Simulation summary

* Nb₃Te₃S (P6₃/m, #176), random substitutional alloy: r2SCAN+rVV10 mixing energy 46.0 meV/atom, interaction parameter 0.429 eV per shared site, density 6.74 g/cm³, volume above Vegard's law 0.9 %
* CdSn₀.₃₅Si₀.₆₅As₂ (I-42d, #122), random substitutional alloy: r2SCAN+rVV10 mixing energy 9.5 meV/atom, interaction parameter 0.167 eV per shared site, density 5.32 g/cm³, volume above Vegard's law 0.0 %
* Cu₀.₇₄₆Ag₀.₂₅₄ (Fm-3m, #225), random substitutional alloy: r²SCAN mixing energy 91.6 meV/atom, interaction parameter 0.484 eV per shared site, density 9.56 g/cm³, volume above Vegard's law 1.7 %
* (Sr₀.₆₅Ca₀.₃₅)₂CuO₃ (Immm, #71), random substitutional alloy: r²SCAN mixing energy 13.8 meV/atom, interaction parameter 0.182 eV per shared site, net spin moment 0.00 μB/atom, density 5.10 g/cm³, volume above Vegard's law 0.3 %
* Co₂Mn₀.₂₅Ti₀.₇₅Sn (Fm-3m, #225), random substitutional alloy: r²SCAN mixing energy 2.6 meV/atom, interaction parameter 0.055 eV per shared site, net spin moment 0.69 μB/atom, density 8.65 g/cm³, volume above Vegard's law 0.2 %
* La0.25Sr0.75Rh2Ge2 (I4/mmm), random alloy: r²SCAN mixing energy 3.0 meV/atom, interaction parameter 0.080 eV per shared site, density 7.91 g/cm³, volume above Vegard's law -0.1 %
* GdAl0.25Sc0.75O3 (Pnma), random alloy: r²SCAN mixing energy 19.0 meV/atom, interaction parameter 0.507 eV per shared site, net spin moment 0.00 μB/atom, density 6.80 g/cm³, volume above Vegard's law 0.4 %
* Pb₀.₂₅₇Ba₀.₇₄₃Se (Fm-3m, #225), random substitutional alloy: r2SCAN+rVV10 mixing energy 14.6 meV/atom, interaction parameter 0.153 eV per shared site, density 5.68 g/cm³, volume above Vegard's law 0.3 %